Simulation summary

| compound | symmetry | theory | result |
|---|---|---|---|
| Mg2In5 | C2/c | r2SCAN meta-GGA | shortest Mg–In distance 3.12 Å; nearest-neighbour In–In distance 3.16 Å |
| Ag3MnCl8 | C2/m | r²SCAN+U+rVV10 | shortest Ag–Cl distance 2.45 Å; shortest Mn–Cl distance 2.49 Å |
| KTl2CeBr6 | P2_1/c | r²SCAN+U | shortest Ce–Br distance 2.92 Å; shortest K–Br distance 3.23 Å; shortest Tl–Br distance 3.26 Å |
| CoNi2 | C2/m | r2SCAN meta-GGA | nearest-neighbour Co–Co distance 2.42 Å; nearest-neighbour Ni–Ni distance 2.43 Å |
| Sc3Ru | Pnma | r2SCAN meta-GGA | shortest Sc–Ru distance 2.53 Å |
| VIrPt2 | Ama2 | r2SCAN meta-GGA | nearest-neighbour Pt–Pt distance 2.67 Å; shortest V–Ir distance 2.67 Å |
| Mg30NiAlO32 | P4/mmm | r²SCAN+U | shortest Al–O distance 1.82 Å; shortest Mg–O distance 2.05 Å; shortest Ni–O distance 2.14 Å |
| CuSnGeTe3 | P2_1/m | r²SCAN+rVV10 | nearest-neighbour Cu–Cu distance 2.46 Å; shortest Cu–Te distance 2.56 Å; shortest Ge–Te distance 2.91 Å; shortest Sn–Te distance 2.99 Å |
| C32H32ClN4O4Ru2 | I-4 | r²SCAN+rVV10 | shortest N–H distance 1.01 Å; shortest H–C distance 1.08 Å; shortest C–O distance 1.28 Å; nearest-neighbour C–C distance 1.39 Å; shortest N–Ru distance 2.04 Å; shortest Ru–Cl distance 2.54 Å |
| ScTaPd14 | P4/mmm | r2SCAN meta-GGA | shortest Ta–Pd distance 2.74 Å; nearest-neighbour Pd–Pd distance 2.75 Å; shortest Sc–Pd distance 2.77 Å |
| Cs2CdU3O12 | R-3m | r2SCAN meta-GGA | shortest U–O distance 1.91 Å; shortest Cd–O distance 2.27 Å; shortest Cs–O distance 3.39 Å |
| Sc5ZrRh4 | P4/mmm | r2SCAN meta-GGA | shortest Sc–Rh distance 2.77 Å; shortest Sc–Zr distance 3.22 Å |
| Ni2CoGa | C2/m | r2SCAN meta-GGA | nearest-neighbour Co–Co distance 2.42 Å; shortest Ni–Ga distance 2.47 Å; nearest-neighbour Ni–Ni distance 2.49 Å |
| YOsGeSi | P2_1/m | r2SCAN meta-GGA | shortest Os–Si distance 2.34 Å; shortest Os–Ge distance 2.40 Å; shortest Y–Si distance 2.90 Å |
| Rb2LiIrF6 | Fm-3m | r2SCAN meta-GGA | shortest Ir–F distance 2.03 Å; shortest Li–F distance 2.10 Å; shortest Rb–F distance 2.92 Å |
| Rb2PbCuF6 | I4/m | r²SCAN+U | shortest Cu–F distance 1.93 Å; shortest Pb–F distance 2.39 Å; shortest Rb–F distance 2.93 Å |